Calculated properties

* In2GaBi (P4/mmm): r2SCAN+rVV10 electron occupation of the 5s subshell per indium atom 1.4, occupied In 5s band center relative to the Fermi level -4.48 eV, electron occupation of the 5p subshell per indium atom 1.6, occupied In 5p band center relative to the Fermi level -3.87 eV, electron occupation of the 4s subshell per gallium atom 1.6, occupied Ga 4s band center relative to the Fermi level -4.85 eV
* InF$_3$ (Im$\bar{3}$): DFT-r2SCAN distance between the nearest indium and fluorine atoms 2.07 Å
* CeB$_6$ (Pm$\bar{3}$m): DFT-r2SCAN distance between nearest boron atoms 1.65 Å, distance between the nearest cerium and boron atoms 3.03 Å
* CaLaRh$_2$In$_4$ (Amm2): DFT-r2SCAN mean imaginary part of the interband dielectric function from 800 to 2500 nm 31
* Ir$_5$InGa$_4$ (P4/mmm): DFT-r2SCAN elastic constant C$_{11}$ 369 GPa, elastic constant C$_{12}$ 140 GPa, elastic constant C$_{13}$ 184 GPa, elastic constant C$_{33}$ 317 GPa, elastic constant C$_{44}$ 69.1 GPa, elastic constant C$_{66}$ 80.6 GPa
* Rh$_4$Ir$_5$ (Immm), 193Ir Mössbauer parameters: DFT-r2SCAN mean isomer shift δ with respect to metallic iridium 0.33 mm/s
* YBi2TaO7 (Imma): DFT-r2SCAN modulus of rigidity (G) 75.6 GPa, elastic modulus (E) 195 GPa, Poisson's ratio 0.29, density 8.43 g cm⁻³, K 149 GPa, universal anisotropy index (5G_V/G$_R$ + K$_V$/K$_R$ − 6) 0.40
* Sr$_2$Cu$_3$Al$_6$ (P$\bar{6}$2m): DFT-r2SCAN elastic constant C$_{11}$ 114 GPa, elastic constant C$_{12}$ 48.9 GPa, elastic constant C$_{13}$ 39.4 GPa, elastic constant C$_{33}$ 110 GPa, elastic constant C$_{44}$ 44.6 GPa
* AuIn$_5$Te$_8$ (P$\bar{4}$2m): r2SCAN+rVV10 mean atomic volume 35 Å³/atom
* SrRhP (P2$_1$3): DFT-r2SCAN Sr 4d partial density of states at the Fermi level per eV per Sr atom 0.15, Rh 4d partial density of states at the Fermi level per eV per Rh atom 0.25, P 3p partial density of states at the Fermi level per eV per P atom 0.20
* Hf$_2$CAs (R3m): DFT-r2SCAN avg. Bader vol. (Hf) 12.8 Å3, avg. Bader vol. (C) 14.9 Å3, avg. Bader vol. (As) 22.9 Å3
* NaCdAsO$_4$ (Pnma): DFT-r2SCAN electron occupation of the 2p subshell per oxygen atom 5.1, oxygen 2p band centre (filled states only, valence band top at zero) -2.16 eV
* Ti$_6$Fe$_5$Ga (Immm): DFT-r2SCAN electron occupation of the 3d subshell per titanium atom 2.9, occupied Ti 3d band center relative to the Fermi level -1.87 eV, electron occupation of the 3d subshell per iron atom 6.9, occupied Fe 3d band center relative to the Fermi level -2.01 eV, electron occupation of the 4s subshell per gallium atom 1.2, occupied Ga 4s band center relative to the Fermi level -7.09 eV
* SrMgAu$_{10}$ (Pmmm): DFT-r2SCAN formation enthalpy -0.3 eV atom⁻¹
* FeAsSe (P2$_1$): DFT-r2SCAN elastic constant C$_{46}$ -22.2 GPa
* CuMg$_5$Ni$_2$O$_8$ (P4/mmm): DFT-HSE06 theoretical energy gap 1.4 eV